AgIn3P2Te2 (P-4m2) | SevenNet-l3i5 (machine-learned potential) | isotropic shear modulus μ (Hill approximation): 18.61 GPa | E_VRH: 48.81 GPa | C11: 70.86 GPa | C12: 24.02 GPa | C13: 33.10 GPa | C33: 66.04 GPa
ZrS2 (P63mc, hexagonal), lattice parameters set to ZrSe2 values | HSEsol | calculated smallest valence-to-conduction band gap at the same k-point: 2.472 eV
Co7Au (Fm-3m, cubic), lattice parameters set to Co7Cu values | DFT-r2SCAN | N(E) within ~0.2 eV of EF: 1.031 states/eV per atom | electron spin polarization in an energy window around EF: -74.92 % | isotropic shear modulus μ (Hill approximation): 69.74 GPa | E_VRH: 193.3 GPa | C44: 171.5 GPa | maximum spin magnetic moment on a single atom: 1.860 μ_B
HfMnIrSn (F-43m, cubic) | PBE0 | volume: 16.0 Å³ per atom
rutile MoO2 (P42/mnm, tetragonal) | PBEsol+SOC (remark: doubtful: the cells may differ in a second way, such as a distortion that only some of them made, so their differences needn't come from the stated change) | N(E) within ~0.2 eV of EF: 0.427 states/eV per atom | maximum spin magnetic moment on a single atom: 1.733 μ_B
Au2Bi3 (P63/mmc, hexagonal) | DFT-r2SCAN | C33: 95.78 GPa | C44: 5.24 GPa | Poisson's ratio from the Hill-averaged bulk and shear moduli: 0.474 | isotropic aggregate VP: 2.560 km s⁻¹ | vt (polycrystal): 0.571 km s⁻¹ | Debye temperature from elastic constants: 64.34 K
ZnCd5Se3Te3 (Pm, monoclinic) | WC | calculated energy band gap: 0.17 eV
Ge4SeS3 (Cm) | r²SCAN+rVV10 | volume: 24.3 Å³ per atom
Fe6Ga2N (P4/mmm) | PET-OMat-S (machine-learned potential) | enthalpy of formation: -0.15 eV atom⁻¹
La2AuCu (Pmc21, orthorhombic) | DFT-PBEsol | enthalpy of formation: -0.46 eV atom⁻¹
Ta4Ti3W (P4/mmm) | PBEsol+DMFT | largest lasting magnetic moment of any d shell in the paramagnetic regime: 0.305 μ_B | instantaneous d-shell moment (maximum over sites): 1.646 μ_B | ratio of the quasiparticle effective mass to the band mass: 1.116
SrLiTeF (P4/nmm) | PBEsol+D3 | isotropic shear modulus μ (Hill approximation): 28.01 GPa | E_VRH: 70.08 GPa | C11: 92.26 GPa | C12: 19.12 GPa | C13: 34.35 GPa